Computed values

- PS2Sc3 [P-3m1]: r2SCAN volume-specific absorption cross-section σ_abs/V of a small sphere in H₂O (400–700 nm) 17 μm²/μm³, volume-specific absorption cross-section σ_abs/V of a small sphere in H₂O (700–1350 nm) 26 μm²/μm³
- Cd6O8Ti [Fm-3m]: r2SCAN distance to the convex hull 52 meV/atom, cohesion energy 3.89 eV per atom, mass density 7.02 g/cm^3
- CaIn7Pd5 [Imm2]: r2SCAN formation energy from the elements -0.55 eV per atom
- AuGe2La6 [Immm]: r2SCAN ωp 1.46 eV, rms band velocity at the Fermi level 1.63 ×10⁵ m/s, resistivity–mean free path product (ρλ) 41.0 ×10⁻¹⁶ Ω m², lowest plasma frequency ωp 1.26 eV, largest principal plasma frequency 1.72 eV, figure of merit ρλ along the optimal transport axis 31.1 ×10⁻¹⁶ Ω m²
- S2Se2SnSr2 [P2_1/m]: r2SCAN+rVV10 zz component of the Sn electric-field-gradient tensor in its principal axis system 3.14 ×10²¹ V/m², ηQ(Sn) 0.91, zz component of the S electric-field-gradient tensor in its principal axis system 11.4 ×10²¹ V/m², ηQ(S) 0.14, magnitude of e²qQ/h at the S site 19.2 MHz, highest S NQR frequency 9.62 MHz
- Ag3MnI2F6 [C2/m]: r2SCAN+U magnetic moment 0.22 μB/atom
- AuCuZn2 [Pmmn]: r2SCAN avg. Bader vol. (Cu) 12.5 Å3, avg. Bader vol. (Au) 20.0 Å3, avg. Bader vol. (Zn) 11.9 Å3
- Cs5NaCl6 [C2/m]: r2SCAN+rVV10 zz component of the Na electric-field-gradient tensor in its principal axis system 0.168 ×10²¹ V/m², ηQ(Na) 0.14, magnitude of e²qQ/h at the Na site 0.422 MHz, highest Na NQR frequency 0.212 MHz
- K2LiSe4Ta [Fddd]: r2SCAN+rVV10 magnitude of e²qQ/h at the Li site 0.045 MHz, highest Li NQR frequency 0.023 MHz, zz component of the Ta electric-field-gradient tensor in its principal axis system 5.53 ×10²¹ V/m², ηQ(Ta) 0.04, magnitude of e²qQ/h at the Ta site 424 MHz, highest Ta NQR frequency 90.8 MHz
- CoC2O4·4H2O [P-1]: r2SCAN+U+rVV10 shifted to the HSE06 gap RI at 589 nm (vibration direction 38° from a) 1.48, RI at 589 nm (vibration direction 59° from a) 1.56, n (λ = 589 nm, E at 29° to c) 1.74
- ScRhIrGa [Pmmm]: r2SCAN average net Bader charge per Sc atom 1.60 e, average net Bader charge per Rh atom -0.82 e, average net Bader charge per Ir atom -1.24 e, average net Bader charge per Ga atom 0.46 e
- Ca2Zn2Al [C2/m]: r2SCAN density of states at the Fermi level 0.55 per eV per atom